BiNiTaO6 (P42nm)
functional: r2SCAN+U
mean Bader basin volume (Bi): 12.4 Å³
mean Bader basin volume (Ni): 9.0 Å³
mean Bader basin volume (Ta): 9.1 Å³
mean Bader basin volume (O): 12.9 Å³

ScGa2AlO6 (C2/c)
functional: r2SCAN meta-GGA
field gradient Vzz (Sc): 3.65 ×10²¹ V/m²
field gradient's asymmetry (Sc): 0.49
quadrupole coupling size (Sc): 19.4 MHz
highest NQR line (Sc): 4.06 MHz
field gradient Vzz (Ga): -4.18 ×10²¹ V/m²
field gradient's asymmetry (Ga): 0.34

Rb2CdPuO6 (Fm-3m)
functional: r2SCAN meta-GGA
plasma frequency: 1.91 eV
rms Fermi velocity: 2.50 ×10⁵ m/s
resistivity times mean free path: 34.5 ×10⁻¹⁶ Ω m²
spin polarisation of current: -100 %

Ta5Ga2Si (I4/mcm)
functional: r2SCAN meta-GGA
mean Bader charge (Ta): 0.68 e
mean Bader charge (Ga): -1.01 e
mean Bader charge (Si): -1.39 e